Sc3Hf3MnTeSe (P-6)
functional: DFT-HSE06
remark: doubtful: it includes the strain energy of another functional's geometry
ΔH_mix relative to Sc3Hf3MnTe2 (P-62m) and Sc3Hf3MnSe2 (P-62m): -33.33 meV atom⁻¹